First-principles data

Mo4TcSiB2 (Fmm2)
functional: r²SCAN
shear modulus G: 129 GPa
E: 338 GPa

TlBaAsO4 (Pnma)
functional: r²SCAN
shear modulus G: 23 GPa
E: 60 GPa

Zn11(CN2)10(OH)F (Imm2)
functional: r2SCAN+rVV10
shear modulus G: 14 GPa
E: 40 GPa

Cs2CuVTe3S (Pca2_1)
functional: r²SCAN
shear modulus G: 7 GPa
E: 17 GPa

Ta3B4 (Immm)
functional: r²SCAN
shear modulus G: 225 GPa
E: 544 GPa

Ca2Al2GeO7 (P-42_1m)
functional: r²SCAN
shear modulus G: 52 GPa
E: 134 GPa

YSnGeSi6O (R-3m)
functional: r²SCAN
shear modulus G: 56 GPa
E: 140 GPa

TiMoB4 (Immm)
functional: r²SCAN
shear modulus G: 228 GPa
E: 543 GPa

Cs2KNi3O6 (P6/mmm)
functional: r2SCAN+U
shear modulus G: 17 GPa
E: 44 GPa

Li3Sr2InO4 (R3m)
functional: r²SCAN
shear modulus G: 10 GPa
E: 28 GPa

SbAsTe3 (Pnma)
functional: r2SCAN+rVV10
shear modulus G: 14 GPa
E: 36 GPa

CsAuSi (P63/mmc)
functional: r²SCAN
shear modulus G: 6 GPa
E: 17 GPa

Y3Cu2AuTe6 (P31m)
functional: r²SCAN
shear modulus G: 23 GPa
E: 59 GPa

PbTa2O6 (C2/c)
functional: r²SCAN
shear modulus G: 65 GPa
E: 165 GPa

Zr2BeB3 (P6/mmm)
functional: r²SCAN
shear modulus G: 203 GPa
E: 459 GPa

Ca2MgGe2 (P4/mbm)
functional: r²SCAN
shear modulus G: 38 GPa
E: 90 GPa